Q: What does PBEsol on HSE06 geometries give for Si on Hf's site next to interstitial O in HfZrO4 in Pc (polar orthorhombic phase, Hf and Zr in alternate (001) planes, charge -1, spin 1/2, about C1 symmetry, nucleus: Zr with 8 O at 2.10 to 2.39 Å, 2.14 Å from the atom with the most spin) (remark: this charge is never the stable one; the sign means little, as η is near 1)?
A: The quadrupole coupling eQVzz/h of ⁹¹Zr is 36.7 MHz.

Task: estimate the B3LYP-D4/C-PCM result for the first intermediate in the aqueous cleavage of the W-O bond of WO2(OH)-OWO2OH (a cluster model of WO3) by HBr (3 further explicit waters, etchant at 1 mol/L, its parts already together, a path on which the metal first binds the new group; at this point: with the bond whole and a new group other than water on the metal).
Answer: W-O distance (bond to the leaving group) 1.889 Å, W-Br distance (new bond) 2.599 Å and angle between the new bond and the bond to the leaving group 154 degrees

Q: What does ωB97X-D3(BJ) give for the gas-phase ligand exchange SiH2I2 + BCl3 → SiHClI2 + BHCl2?
A: The Si-H distance (reacting bond in the first reactant) is 1.48 Å, the Si-H Mayer bond order (reacting bond in the first reactant) is 0.94, the Hirshfeld charge on the Si in the first reactant is 0.24 e, the B-Cl distance (reacting bond in the second reactant) is 1.74 Å, the B-Cl Mayer bond order (reacting bond in the second reactant) is 1.33 and the Hirshfeld charge on the B in the second reactant is 0.16 e.

Q: What does r²SCAN with HSE06 band edges give for Co substituting for Ga in ordered Ga0.75Al0.25P in P-43m, No. 215 (an ordered alloy) (remark: less sure for a partly filled d or f shell; this method missed its lab check)?
A: The transition level above valence band (+1/0) is 0.23 eV, the transition level below conduction band (+1/0) is 2.06 eV, the transition level above valence band (0/-1) is 0.59 eV and the transition level below conduction band (0/-1) is 1.69 eV.

Q: What does r²SCAN on r²SCAN+rVV10 geometries give for a surface O atom (bonded to Si, and to V of the adsorbate; accepting an H bond from O; 0.6 Å below the adsorbate-free surface's top heavy atom; one of 2 alike) beside the adsorbed product of the step O-H* + O-VO(OiPr)2* → (O)2VO(OiPr)* + iPrOH (earlier: VO(OiPr)3 binds at O-H and loses OiPr as iPrOH) on amorphous SiO2 with 4.1 OH groups/nm² (coverage 0.69 per nm²) (remark: one small patch, and a learned potential made the glass; the surface is metastable, as it has a lower form; the product may have lower forms)?
A: The Bader charge of O (ground state) is -1.36 e and the Bader charge of O (with the core hole, counting its charge) is -0.81 e.

Q: What does r²SCAN ΔSCF on r²SCAN+rVV10 geometries give for a C atom (bonded to H and 2 C; one of 3 alike) of intact adsorbed pyridine on bare monoclinic HfO2(001) (coverage 0.95 per nm²) (remark: not checked against measurements; the surface is metastable, as it has a lower form; a bond of the surface opens)?
A: The core-level C 1s binding-energy shift (relative to C bonded to H and 2 C in gaseous pyridine, a mean over 3 such atoms) is 0.34 eV, the initial-state part of the C 1s shift (relative to C bonded to H and 2 C in gaseous pyridine, a mean over 3 such atoms) is 1.46 eV and the final-state (screening) part of the C 1s shift (relative to C bonded to H and 2 C in gaseous pyridine, a mean over 3 such atoms) is -1.12 eV.

Task: estimate the rev-vdW-DF2//r²SCAN+rVV10 result for the reaction O-TiCl3* + H2O → O-TiCl2(OH)* + HCl (co-reactant's ligand exchange; following O-H* + TiCl4 → O-TiCl3* + HCl; the grafted Ti is bonded to two O and one OH of the surface) on hydroxylated monoclinic ZrO2(001), with 7.5 bridging OH per nm² (1.07 nm² cell) (remark: r2SCAN+rVV10 missed its lab check on barriers; a lower path may exist; the barrier may be largely the molecule's release from another site).
Answer: activation barrier (from the adsorbed state) 1.59 eV, transition-state energy (relative to the separated reactants) 0.45 eV and reverse barrier (from an intermediate) 0.72 eV

Q: What does r²SCAN molecular dynamics give for the recoil ejection of F from the surface of GaN(0001) surface with F at three-quarter coverage with respect to the top Ga layer (kick along the outward normal to the F atom, which has 2 F-Ga bonds to the surface and lies 0.50 Å below the highest atom, 1.05 nm² cell at 0 K, one trajectory after a recoil of 6.17 eV)?
A: The magnetic moment within the F's atomic spheres (at 6.99 fs) is 0.00 μB, the magnetic moment within the F's atomic spheres (at 14.96 fs) is 0.00 μB, the magnetic moment within the F's atomic spheres (at 22.93 fs) is 0.00 μB, the magnetic moment within the F's atomic spheres (at 34.74 fs) is 0.00 μB and the magnetic moment within the F's atomic spheres (at 49.34 fs) is 0.43 μB.

Q: What does HSE06 give for a defect pair of Be substituting for Ga and an O vacancy in β-Ga2O3 in C2/m, No. 12 (charge 0, spin 1/2, on the Ga site with 4 O at a mean 1.84 Å and the O site with 3 Ga at a mean 1.91 Å, about Cs symmetry, nucleus: O with 3 Ga at 1.83 to 1.93 Å, 1.93 Å from the atom with the most spin, mean of 2 alike) (remark: this charge is never the stable one)?
A: The principal ¹⁷O hyperfine value (smallest in size) is -54.3 MHz, the principal ¹⁷O hyperfine value (middle in size) is -54.3 MHz, the principal ¹⁷O hyperfine value (largest in size) is -64.4 MHz and the core-polarization part of the isotropic ¹⁷O hyperfine coupling is 1.52 MHz.

Q: What does HSE06 give for interstitial O near the interface of SiO2 on the polar faces of 4H-SiC (4.9 Å into the 4H-SiC from interface 2, the C face, (000-1), of 4H-SiC against SiO2, bonded to 1 C + 2 Si at charge +2, bonded to 3 Si at charge -2) (remark: one site in one model; this method missed its lab check; includes rebonding)?
A: The vertical level above valence band of 4H-SiC (charge +1 to 0) is 2.07 eV, the relaxation energy after the vertical transition (charge +1 to 0) is 1.93 eV and the mass-weighted displacement ΔQ between the charge states (+1/0) is 9.8 amu^½ Å.

Task: estimate the r2SCAN result for an O atom (bonded to 1 In and 2 Zn; to 2 In and 2 Zn without the defect; 3.64 Å from the defect) at an O vacancy holding one H (charge -1; as H on metal; the missing O was bonded to 3 In and 1 Zn; nearest metals Zn at 1.7 Å, In at 1.9 Å, In at 2.7 Å, Zn at 3.1 Å and In at 3.2 Å) in amorphous 5:1:6 indium-gallium-zinc oxide (remark: not checked against measurements; a learned potential made the glass; metals trap two of the electrons, and in HSE06 such forms are almost never as stable as charge +1; without the cell's charged background, about 0.2 eV higher per unit of positive charge; with the core hole its sign may differ).
Answer: initial-state O 1s binding-energy shift (relative to its element's mean in the defect-free film) -0.81 eV and initial-state O 1s binding-energy shift (relative to the same atom without the defect) -0.54 eV

Q: What does r²SCAN on HSE06 geometries give for interstitial Rh in α-Al2O3 in R-3c (charge +2, spin 1/2, about Ci symmetry, nucleus: Al with 6 O at 1.81 to 2.08 Å, 2.86 Å from the atom with the most spin, mean of 2 alike)?
A: The quadrupole coupling eQVzz/h of ²⁷Al is -2.37 MHz and the net spin on the atom (in its Voronoi cell) is -0.002 electrons.

Q: What does rev-vdW-DF2//r²SCAN+rVV10 give for the reaction SiCl2(g) + CH3* → CH2(SiHCl2)* (insertion in a surface bond) at a surface Si atom on otherwise H-covered cubic SiC(001)-2×1 (3C polytype) (a neighbouring Si bears H, 1.52 nm² cell) (remark: not checked against measurements)?
A: The activation barrier (from the adsorbed state) is 1.88 eV, the transition-state energy (relative to the separated reactants) is 1.50 eV, the reverse barrier is 3.08 eV and the overall barrier (largest rise from any state to a later one) is 1.88 eV.

Task: estimate the r²SCAN ΔSCF on r²SCAN+rVV10 geometries result for an O atom (in a molecule with no bond to the surface; bonded to S; accepting an H bond from O; one of 2 alike) of intact adsorbed MeSO3H on OH/H-terminated Si(100)-(2×1) (one of each per dimer, all OH on the same side of the dimer row) (coverage 0.85 per nm²) (remark: its lab check passed, but had no case like this; the surface is metastable, as it has a lower form; at best metastable, as a reacted form is lower).
Answer: core-level O 1s binding energy (from the vacuum level of the adsorbate-free surface, calibrated to one measured line) 537.19 eV

Task: estimate the RPBE on r²SCAN geometries result for Y substituting for Ta in TaC in Fm-3m, No. 225 (rich limits set by the pure elements or spontaneous vacancies, ignoring other compounds) (remark: not checked against measurements).
Answer: solution energy (Ta-rich, Y from bulk Y) -0.27 eV and solution energy (C-rich, Y from bulk Y) -0.69 eV

Task: estimate the optB88-vdW//rev-vdW-DF2 result for the reaction Rh(CH2CHCHCH2)(Cp)* → Rh(Cp)* + CH2CHCHCH2* on Rh(100) (remark: the same calculation in rev-vdW-DF2 missed its lab check; it probably has a faster way to split).
Answer: energy of the transition state relative to the gas-phase reactant -3.17 eV